With binary-encounter-Bethe (BEB) theory on G0W0 levels//ωB97X-D3(BJ), we obtain for gaseous GeCl4 (name: germanium tetrachloride) (remark: not checked against measurements) an electron-impact ionization rate constant (Maxwellian EEDF, Te = 2 eV) of 2.1e-16 m³/s, an electron-impact ionization rate constant (Maxwellian EEDF, Te = 3 eV) of 2.3e-15 m³/s, an electron-impact ionization rate constant (Maxwellian EEDF, Te = 5 eV) of 1.9e-14 m³/s and an electron-impact ionization rate constant (Maxwellian EEDF, Te = 10 eV) of 1.1e-13 m³/s. With binary-encounter-Bethe (BEB) theory on Hartree-Fock orbitals with an ωB97M-V threshold, we obtain for gaseous InCl3(py) (name: trichloro(pyridine)indium) (remark: not checked against measurements) an electron-impact ionization rate constant (Maxwellian EEDF, Te = 2 eV) of 5e-16 m³/s and an electron-impact ionization rate constant (Maxwellian EEDF, Te = 3 eV) of 4.5e-15 m³/s. Calculations on gaseous CF2=CH (name: 2,2-difluorovinyl radical) with binary-encounter-Bethe (BEB) theory on G0W0 levels//ωB97X-D3(BJ) (remark: not checked against measurements) yield an electron-impact ionization rate constant (Maxwellian EEDF, Te = 2 eV) of 7.3e-17 m³/s, an electron-impact ionization rate constant (Maxwellian EEDF, Te = 3 eV) of 6.8e-16 m³/s, an electron-impact ionization rate constant (Maxwellian EEDF, Te = 5 eV) of 5.1e-15 m³/s and an electron-impact ionization rate constant (Maxwellian EEDF, Te = 10 eV) of 3.2e-14 m³/s. Calculations on gaseous RhMeCl2 (name: dichloro(methyl)rhodium) with binary-encounter-Bethe (BEB) theory on G0W0 levels//ωB97X-D3(BJ) (remark: not checked against measurements; a ground state's spin is unsure) yield an electron-impact ionization rate constant (Maxwellian EEDF, Te = 2 eV) of 3.7e-16 m³/s, an electron-impact ionization rate constant (Maxwellian EEDF, Te = 3 eV) of 3.3e-15 m³/s, an electron-impact ionization rate constant (Maxwellian EEDF, Te = 5 eV) of 2.2e-14 m³/s and an electron-impact ionization rate constant (Maxwellian EEDF, Te = 10 eV) of 1.1e-13 m³/s. With binary-encounter-Bethe (BEB) theory on G0W0 levels//ωB97X-D3(BJ), we obtain for gaseous VH(NHMe)3 (name: hydridotris(methylamido)vanadium) (remark: not checked against measurements) an electron-impact ionization rate constant (Maxwellian EEDF, Te = 2 eV) of 9.1e-16 m³/s, an electron-impact ionization rate constant (Maxwellian EEDF, Te = 3 eV) of 6.1e-15 m³/s, an electron-impact ionization rate constant (Maxwellian EEDF, Te = 5 eV) of 3.4e-14 m³/s and an electron-impact ionization rate constant (Maxwellian EEDF, Te = 10 eV) of 1.6e-13 m³/s. Calculations on gaseous MoO2(NMe2) (name: (dimethylamido)dioxomolybdenum) with binary-encounter-Bethe (BEB) theory on G0W0 levels//ωB97X-D3(BJ) (remark: not checked against measurements) yield an electron-impact ionization rate constant (Maxwellian EEDF, Te = 2 eV) of 3.9e-16 m³/s, an electron-impact ionization rate constant (Maxwellian EEDF, Te = 3 eV) of 3.1e-15 m³/s, an electron-impact ionization rate constant (Maxwellian EEDF, Te = 5 eV) of 2e-14 m³/s and an electron-impact ionization rate constant (Maxwellian EEDF, Te = 10 eV) of 1.1e-13 m³/s. With binary-encounter-Bethe (BEB) theory on G0W0 levels//ωB97X-D3(BJ), we obtain for gaseous SiF(OH) (name: fluoro(hydroxo)silicon) (remark: not checked against measurements) an electron-impact ionization rate constant (Maxwellian EEDF, Te = 2 eV) of 1.1e-16 m³/s, an electron-impact ionization rate constant (Maxwellian EEDF, Te = 3 eV) of 9.6e-16 m³/s, an electron-impact ionization rate constant (Maxwellian EEDF, Te = 5 eV) of 6.7e-15 m³/s and an electron-impact ionization rate constant (Maxwellian EEDF, Te = 10 eV) of 3.7e-14 m³/s. With binary-encounter-Bethe (BEB) theory on Hartree-Fock orbitals with an ωB97M-V threshold, we obtain for gaseous ZrBr (name: zirconium monobromide) (remark: not checked against measurements; a ground state's spin is unsure) an electron-impact ionization rate constant (Maxwellian EEDF, Te = 2 eV) of 2.2e-15 m³/s, an electron-impact ionization rate constant (Maxwellian EEDF, Te = 3 eV) of 9.8e-15 m³/s, an electron-impact ionization rate constant (Maxwellian EEDF, Te = 5 eV) of 3.8e-14 m³/s and an electron-impact ionization rate constant (Maxwellian EEDF, Te = 10 eV) of 1.3e-13 m³/s. Calculations on gaseous NFCl (name: chlorofluoronitrogen) with binary-encounter-Bethe (BEB) theory on G0W0 levels//ωB97X-D3(BJ) (remark: not checked against measurements) yield an electron-impact ionization rate constant (Maxwellian EEDF, Te = 2 eV) of 5.4e-17 m³/s, an electron-impact ionization rate constant (Maxwellian EEDF, Te = 3 eV) of 6e-16 m³/s, an electron-impact ionization rate constant (Maxwellian EEDF, Te = 5 eV) of 5.1e-15 m³/s and an electron-impact ionization rate constant (Maxwellian EEDF, Te = 10 eV) of 3.2e-14 m³/s. With binary-encounter-Bethe (BEB) theory on G0W0 levels//ωB97X-D3(BJ), we obtain for gaseous Zr(NMe2)2 (name: bis(dimethylamido)zirconium) (remark: not checked against measurements; a ground state's spin is unsure; spin-contaminated) an electron-impact ionization rate constant (Maxwellian EEDF, Te = 2 eV) of 4e-15 m³/s, an electron-impact ionization rate constant (Maxwellian EEDF, Te = 3 eV) of 1.6e-14 m³/s, an electron-impact ionization rate constant (Maxwellian EEDF, Te = 5 eV) of 6e-14 m³/s and an electron-impact ionization rate constant (Maxwellian EEDF, Te = 10 eV) of 2.2e-13 m³/s. With binary-encounter-Bethe (BEB) theory on G0W0 levels//ωB97X-D3(BJ), we obtain for gaseous CoCl2(tmeda) (name: dichloro(tetramethylethylenediamine)cobalt) (remark: not checked against measurements) an electron-impact ionization rate constant (Maxwellian EEDF, Te = 2 eV) of 8.2e-16 m³/s, an electron-impact ionization rate constant (Maxwellian EEDF, Te = 3 eV) of 6.4e-15 m³/s, an electron-impact ionization rate constant (Maxwellian EEDF, Te = 5 eV) of 4.1e-14 m³/s and an electron-impact ionization rate constant (Maxwellian EEDF, Te = 10 eV) of 2.1e-13 m³/s. Calculations on gaseous CuH(dmap) (name: (1-dimethylamino-2-propoxo)hydridocopper) with binary-encounter-Bethe (BEB) theory on G0W0 levels//ωB97X-D3(BJ) (remark: not checked against measurements) yield an electron-impact ionization rate constant (Maxwellian EEDF, Te = 2 eV) of 5.1e-16 m³/s, an electron-impact ionization rate constant (Maxwellian EEDF, Te = 3 eV) of 3.9e-15 m³/s, an electron-impact ionization rate constant (Maxwellian EEDF, Te = 5 eV) of 2.5e-14 m³/s and an electron-impact ionization rate constant (Maxwellian EEDF, Te = 10 eV) of 1.3e-13 m³/s. Calculations on gaseous AlMe2(hfac) (name: (hexafluoroacetylacetonato)dimethylaluminium) with binary-encounter-Bethe (BEB) theory on G0W0 levels//ωB97X-D3(BJ) (remark: not checked against measurements) yield an electron-impact ionization rate constant (Maxwellian EEDF, Te = 2 eV) of 3.1e-16 m³/s, an electron-impact ionization rate constant (Maxwellian EEDF, Te = 3 eV) of 3e-15 m³/s, an electron-impact ionization rate constant (Maxwellian EEDF, Te = 5 eV) of 2.3e-14 m³/s and an electron-impact ionization rate constant (Maxwellian EEDF, Te = 10 eV) of 1.4e-13 m³/s. Calculations on gaseous CoEt(CO)4 (name: tetracarbonyl(ethyl)cobalt) with binary-encounter-Bethe (BEB) theory on Hartree-Fock orbitals with an ωB97M-V threshold (remark: not checked against measurements; its ionization threshold is unsure) yield an electron-impact ionization rate constant (Maxwellian EEDF, Te = 2 eV) of 3.4e-16 m³/s, an electron-impact ionization rate constant (Maxwellian EEDF, Te = 3 eV) of 2.5e-15 m³/s, an electron-impact ionization rate constant (Maxwellian EEDF, Te = 5 eV) of 1.6e-14 m³/s and an electron-impact ionization rate constant (Maxwellian EEDF, Te = 10 eV) of 9.5e-14 m³/s. Calculations on gaseous SOI2 (name: diiodooxosulfur) with binary-encounter-Bethe (BEB) theory on Hartree-Fock orbitals with an ωB97M-V threshold (remark: not checked against measurements) yield an electron-impact ionization rate constant (Maxwellian EEDF, Te = 2 eV) of 5.5e-16 m³/s. With binary-encounter-Bethe (BEB) theory on G0W0 levels//ωB97X-D3(BJ), we obtain for gaseous Pd(allyl)H (name: (allyl)hydridopalladium) (remark: not checked against measurements) an electron-impact ionization rate constant (Maxwellian EEDF, Te = 2 eV) of 7.5e-16 m³/s, an electron-impact ionization rate constant (Maxwellian EEDF, Te = 3 eV) of 4.9e-15 m³/s, an electron-impact ionization rate constant (Maxwellian EEDF, Te = 5 eV) of 2.6e-14 m³/s and an electron-impact ionization rate constant (Maxwellian EEDF, Te = 10 eV) of 1.2e-13 m³/s. With binary-encounter-Bethe (BEB) theory on G0W0 levels//ωB97X-D3(BJ), we obtain for gaseous MnCp(CO)(NH3) (name: ammine(carbonyl)(cyclopentadienyl)manganese) (remark: not checked against measurements; a ground state's spin is unsure) an electron-impact ionization rate constant (Maxwellian EEDF, Te = 2 eV) of 1.9e-15 m³/s, an electron-impact ionization rate constant (Maxwellian EEDF, Te = 3 eV) of 9.3e-15 m³/s, an electron-impact ionization rate constant (Maxwellian EEDF, Te = 5 eV) of 4.3e-14 m³/s and an electron-impact ionization rate constant (Maxwellian EEDF, Te = 10 eV) of 1.8e-13 m³/s. Calculations on gaseous TiO(OH) (name: hydroxooxotitanium) with binary-encounter-Bethe (BEB) theory on G0W0 levels//ωB97X-D3(BJ) (remark: not checked against measurements) yield an electron-impact ionization rate constant (Maxwellian EEDF, Te = 2 eV) of 3.2e-16 m³/s, an electron-impact ionization rate constant (Maxwellian EEDF, Te = 3 eV) of 2.2e-15 m³/s, an electron-impact ionization rate constant (Maxwellian EEDF, Te = 5 eV) of 1.3e-14 m³/s and an electron-impact ionization rate constant (Maxwellian EEDF, Te = 10 eV) of 6e-14 m³/s. Calculations on gaseous PbOF2 (name: difluorooxolead) with binary-encounter-Bethe (BEB) theory on G0W0 levels//ωB97X-D3(BJ) (remark: not checked against measurements; too low, as an outer core shell is left out) yield an electron-impact ionization rate constant (Maxwellian EEDF, Te = 2 eV) of 7e-17 m³/s, an electron-impact ionization rate constant (Maxwellian EEDF, Te = 3 eV) of 7.9e-16 m³/s, an electron-impact ionization rate constant (Maxwellian EEDF, Te = 5 eV) of 6.6e-15 m³/s and an electron-impact ionization rate constant (Maxwellian EEDF, Te = 10 eV) of 4.1e-14 m³/s. With binary-encounter-Bethe (BEB) theory on Hartree-Fock orbitals with an ωB97M-V threshold, we obtain for gaseous NbHEt4 (name: tetraethylhydridoniobium) (remark: not checked against measurements) an electron-impact ionization rate constant (Maxwellian EEDF, Te = 2 eV) of 8.3e-16 m³/s, an electron-impact ionization rate constant (Maxwellian EEDF, Te = 3 eV) of 6.2e-15 m³/s, an electron-impact ionization rate constant (Maxwellian EEDF, Te = 5 eV) of 3.9e-14 m³/s and an electron-impact ionization rate constant (Maxwellian EEDF, Te = 10 eV) of 2e-13 m³/s. With binary-encounter-Bethe (BEB) theory on G0W0 levels//ωB97X-D3(BJ), we obtain for gaseous IF5 (name: iodine pentafluoride) (remark: not checked against measurements) an electron-impact ionization rate constant (Maxwellian EEDF, Te = 2 eV) of 2.3e-17 m³/s, an electron-impact ionization rate constant (Maxwellian EEDF, Te = 3 eV) of 4e-16 m³/s, an electron-impact ionization rate constant (Maxwellian EEDF, Te = 5 eV) of 4.7e-15 m³/s and an electron-impact ionization rate constant (Maxwellian EEDF, Te = 10 eV) of 3.9e-14 m³/s. With binary-encounter-Bethe (BEB) theory on G0W0 levels//ωB97X-D3(BJ), we obtain for gaseous Fe(CO)3(PF3) (name: tricarbonyl(trifluorophosphine)iron) (remark: not checked against measurements; a ground state's spin is unsure) an electron-impact ionization rate constant (Maxwellian EEDF, Te = 2 eV) of 4.4e-16 m³/s, an electron-impact ionization rate constant (Maxwellian EEDF, Te = 3 eV) of 2.9e-15 m³/s, an electron-impact ionization rate constant (Maxwellian EEDF, Te = 5 eV) of 1.8e-14 m³/s and an electron-impact ionization rate constant (Maxwellian EEDF, Te = 10 eV) of 1e-13 m³/s. With binary-encounter-Bethe (BEB) theory on G0W0 levels//ωB97X-D3(BJ), we obtain for gaseous GaHF2 (name: difluorohydridogallium) (remark: not checked against measurements) an electron-impact ionization rate constant (Maxwellian EEDF, Te = 2 eV) of 2.3e-17 m³/s, an electron-impact ionization rate constant (Maxwellian EEDF, Te = 3 eV) of 3.5e-16 m³/s, an electron-impact ionization rate constant (Maxwellian EEDF, Te = 5 eV) of 3.6e-15 m³/s and an electron-impact ionization rate constant (Maxwellian EEDF, Te = 10 eV) of 2.6e-14 m³/s. Calculations on gaseous Mo(CO)(NH3) (name: ammine(carbonyl)molybdenum) with binary-encounter-Bethe (BEB) theory on G0W0 levels//ωB97X-D3(BJ) (remark: not checked against measurements) yield an electron-impact ionization rate constant (Maxwellian EEDF, Te = 2 eV) of 3.3e-15 m³/s, an electron-impact ionization rate constant (Maxwellian EEDF, Te = 3 eV) of 1.3e-14 m³/s, an electron-impact ionization rate constant (Maxwellian EEDF, Te = 5 eV) of 4.6e-14 m³/s and an electron-impact ionization rate constant (Maxwellian EEDF, Te = 10 eV) of 1.5e-13 m³/s.